DFT results

- tetragonal La-Bi compound LaBi3 (space group I4/mmm, No. 139): r²SCAN+rVV10 mean Bader charge (La) 1.42 e, mean Bader charge (Bi) -0.47 e
- monoclinic P2Se (space group C2/m, No. 12): r²SCAN+rVV10 mean Bader charge (P) 0.12 e, mean Bader charge (Se) -0.25 e
- hexagonal AuGeN2V4 (space group P-6m2, No. 187): DFT (r2SCAN) mean Bader charge (V) 1.32 e, mean Bader charge (Au) -0.94 e, mean Bader charge (Ge) -0.81 e, mean Bader charge (N) -1.76 e
- orthorhombic Ga3Ge2PdScY2 (space group Amm2, No. 38): DFT (r2SCAN) mean Bader charge (Y) 1.60 e, mean Bader charge (Sc) 1.52 e, mean Bader charge (Pd) -1.22 e, mean Bader charge (Ga) -0.18 e, mean Bader charge (Ge) -1.49 e
- orthorhombic Eu-Pb compound Eu2Pb (space group Pnma, No. 62): DFT (r2SCAN) mean Bader charge (Eu) 1.05 e, mean Bader charge (Pb) -2.10 e
- monoclinic cesium actinium magnesium telluride (CsAcMgTe3) (space group P21/m, No. 11): r²SCAN+rVV10 mean Bader charge (Cs) 0.79 e, mean Bader charge (Mg) 1.60 e, mean Bader charge (Ac) 1.91 e, mean Bader charge (Te) -1.43 e
- trigonal Mg-Ru-Ga compound Mg2RuGa6 (space group P-3m1, No. 164): DFT (r2SCAN) mean Bader charge (Mg) 1.60 e, mean Bader charge (Ru) -1.60 e, mean Bader charge (Ga) -0.27 e
- tetragonal Hf-Ti-Pd-Cu compound HfTiPdCu (space group P4mm, No. 99): DFT (r2SCAN) mean Bader charge (Hf) 0.56 e, mean Bader charge (Ti) 1.06 e, mean Bader charge (Pd) -1.04 e, mean Bader charge (Cu) -0.57 e
- triclinic C16H17CuNO4S (space group P-1, No. 2): r²SCAN+rVV10 mean Bader charge (N) -1.32 e, mean Bader charge (H) 0.07 e, mean Bader charge (Cu) 1.18 e, mean Bader charge (C) 0.24 e, mean Bader charge (O) -1.22 e, mean Bader charge (S) 0.07 e
- tetragonal Ba3Ge2Te6 (space group I4/mmm, No. 139): r²SCAN+rVV10 mean Bader charge (Ba) 1.45 e, mean Bader charge (Ge) 0.39 e, mean Bader charge (Te) -0.85 e
- SrMnN3 (space group Cmcm): DFT (r2SCAN) mean Bader charge (Sr) 1.57 e, mean Bader charge (Mn) 1.34 e, mean Bader charge (N) -0.97 e
- hexagonal Ba-Sr-Al-Sn compound Ba4SrAl5Sn (space group P-6m2, No. 187): DFT (r2SCAN) mean Bader charge (Ba) 1.07 e, mean Bader charge (Sr) 1.29 e, mean Bader charge (Al) -0.66 e, mean Bader charge (Sn) -2.25 e
- triclinic F9Fe10O11 (space group P1, No. 1): r²SCAN+U mean Bader charge (Fe) 1.99 e, mean Bader charge (O) -1.17 e, mean Bader charge (F) -0.79 e
- Ta6RuRh5 (space group Immm): DFT (r2SCAN) mean Bader charge (Ta) 1.10 e, mean Bader charge (Ru) -1.06 e, mean Bader charge (Rh) -1.10 e
- monoclinic lithium gadolinium orthoborate (space group P21/c, No. 14): DFT (r2SCAN) mean Bader charge (Li) 0.90 e, mean Bader charge (Gd) 2.21 e, mean Bader charge (B) 2.40 e, mean Bader charge (O) -1.65 e
- monoclinic cesium lithium cerium selenide (Cs3LiCe2Se6) (space group C2/m, No. 12): r²SCAN+rVV10 mean Bader charge (Cs) 0.77 e, mean Bader charge (Li) 0.92 e, mean Bader charge (Ce) 1.86 e, mean Bader charge (Se) -1.16 e
- hexagonal titanium gold zinc nitride (Ti4AuZnN2) (space group P-6m2, No. 187): DFT (r2SCAN) mean Bader charge (Ti) 1.50 e, mean Bader charge (Au) -1.19 e, mean Bader charge (Zn) -0.95 e, mean Bader charge (N) -1.92 e
- monoclinic Nb-W compound Nb4W3 (space group Cm, No. 8): DFT (r2SCAN) mean Bader charge (Nb) 0.42 e, mean Bader charge (W) -0.56 e
- PtInGe (space group P4/nmm): DFT (r2SCAN) mean Bader charge (Pt) -1.17 e, mean Bader charge (In) 0.65 e, mean Bader charge (Ge) 0.52 e
- PuS (space group R-3m): DFT (r2SCAN) mean Bader charge (Pu) 1.47 e, mean Bader charge (S) -1.47 e
- monoclinic rubidium gallium bromide (Rb4GaBr7) (space group C2, No. 5): r²SCAN+rVV10 mean Bader charge (Rb) 0.85 e, mean Bader charge (Ga) 1.41 e, mean Bader charge (Br) -0.69 e
- Cs2PbCo3F12 (space group P-1): r²SCAN+U mean Bader charge (Cs) 0.94 e, mean Bader charge (Pb) 1.64 e, mean Bader charge (Co) 1.85 e, mean Bader charge (F) -0.76 e
- tetragonal Nb-W-Pt compound Nb6WPt (space group I4/mmm, No. 139): DFT (r2SCAN) mean Bader charge (Nb) 0.39 e, mean Bader charge (W) -0.66 e, mean Bader charge (Pt) -1.68 e
- orthorhombic W-Mo-Cr compound WMo3Cr4 (space group Pmmm, No. 47): DFT (r2SCAN) mean Bader charge (W) -0.36 e, mean Bader charge (Mo) -0.15 e, mean Bader charge (Cr) 0.20 e